Calculated properties

Compound  Space group  Case  Theory  Result
Pt7AlGe2  I4/mmm  Sb replacing Ge, 1 in every 6 substituted  r2SCAN  D(E) averaged from about 0.4 eV below to about 0.4 eV above EF 0.384 states/eV per atom
MgCu2O3  Pmmn  C replacing O (4-fold site), 1 in every 24 substituted  SOGGA11  D(E) averaged from about 0.4 eV below to about 0.4 eV above EF 0.400 states/eV per atom
Sc5Sb3S  P6_3/mcm  In replacing Sc (8-fold site), 5% In doping  HSE03  D(E) averaged from about 0.4 eV below to about 0.4 eV above EF 0.580 states/eV per atom
Mn2Ni3Si  P6_3/mmc  In replacing Si, 1 in every 6 substituted  PBEsol  D(E) averaged from about 0.4 eV below to about 0.4 eV above EF 0.702 states/eV per atom; spin polarization near the Fermi level -23.30 %; M_tot per cell 47.84 μB; maximum atom-resolved spin moment 3.513 μB
CaCo2B2N  I4/mmm  Se substituting for N, 1 in 5  MVS  D(E) averaged from about 0.4 eV below to about 0.4 eV above EF 0.520 states/eV per atom; spin polarization near the Fermi level -58.82 %; M_tot per cell 3.131 μB; maximum atom-resolved spin moment 0.967 μB
Pt2Cu4Al9  R3  Au replacing Pt (site 2 of 2), 1 in every 4 substituted  WC  D(E) averaged from about 0.4 eV below to about 0.4 eV above EF 0.243 states/eV per atom
Ag8P  I4/mmm  neutral P interstitial, 27-atom cell  MS1  D(E) averaged from about 0.4 eV below to about 0.4 eV above EF 0.266 states/eV per atom
Au7InSn2Sb2  Fmmm  Ga replacing Au (6-fold site), 1 in every 14 substituted  PBEsol  D(E) averaged from about 0.4 eV below to about 0.4 eV above EF 0.421 states/eV per atom
La6GeP2Te3  P-1  -  PBEsol  D(E) averaged from about 0.4 eV below to about 0.4 eV above EF 0.383 states/eV per atom
Hf3Ti2In3  P6_3/mcm  Mg replacing In, 16.7% Mg doping  PBEsol  D(E) averaged from about 0.4 eV below to about 0.4 eV above EF 1.168 states/eV per atom
Fe15GaGe4  P4/mmm  Si replacing Ge (site 2 of 2), 25% Si doping  v2-sregTM  D(E) averaged from about 0.4 eV below to about 0.4 eV above EF 0.647 states/eV per atom; spin polarization near the Fermi level -30.10 %; M_tot per cell 33.69 μB; maximum atom-resolved spin moment 2.376 μB
FeAl5  I4/mcm  In replacing Al (2-fold site), 1 in every 40 substituted  MVS  D(E) averaged from about 0.4 eV below to about 0.4 eV above EF 0.553 states/eV per atom
WC-type ruthenium monoboride  -  N replacing B, 25% N doping  WC  D(E) averaged from about 0.4 eV below to about 0.4 eV above EF 0.419 states/eV per atom
HfPd5Al  P4/mmm  Ti replacing Hf, 12.5% Ti doping  r2SCAN  D(E) averaged from about 0.4 eV below to about 0.4 eV above EF 0.189 states/eV per atom
ZrNb2N3  R32  neutral Zr vacancy, periodic cell with 48 atoms  PBEsol  D(E) averaged from about 0.4 eV below to about 0.4 eV above EF 0.330 states/eV per atom
TaMnCoGa  F-43m  Ru replacing Co, 1 in every 8 substituted  PBEsol  D(E) averaged from about 0.4 eV below to about 0.4 eV above EF 0.821 states/eV per atom
TaSn3S8  P2/m  -  r2SCAN+rVV10  D(E) averaged from about 0.4 eV below to about 0.4 eV above EF 0.169 states/eV per atom
EuHgSnS4  Ama2  -  rMS-RPBEl  D(E) averaged from about 0.4 eV below to about 0.4 eV above EF 1.278 states/eV per atom; spin polarization near the Fermi level 88.86 %; maximum atom-resolved spin moment 6.568 μB
palladium diselenide (PdSe2)  Pa-3  Zr replacing Pd, 1 in every 8 substituted  r2SCAN+SOC  D(E) averaged from about 0.4 eV below to about 0.4 eV above EF 0.607 states/eV per atom
HfZr2TiSi8  Amm2  neutral Zr vacancy, periodic cell with 36 atoms  HSE06  D(E) averaged from about 0.4 eV below to about 0.4 eV above EF 0.195 states/eV per atom
platinum sesquisulfide (Pt2S3)  R-3m  -  r2SCAN+rVV10  D(E) averaged from about 0.4 eV below to about 0.4 eV above EF 0.241 states/eV per atom
SrTiVO5  C2/c  neutral O vacancy (site 3 of 3), 32-atom cell  HSE06  D(E) averaged from about 0.4 eV below to about 0.4 eV above EF 0.001 states/eV per atom; M_tot per cell 6 μB
AlB2-type VB2  P6/mmm  Co substituting for V, 1 in 8  BEEF-vdW  D(E) averaged from about 0.4 eV below to about 0.4 eV above EF 0.431 states/eV per atom; spin polarization near the Fermi level -2.63 %; M_tot per cell 2.135 μB; maximum atom-resolved spin moment 0.972 μB
B2 PdIn  -  -  r2SCAN  D(E) averaged from about 0.4 eV below to about 0.4 eV above EF 0.322 states/eV per atom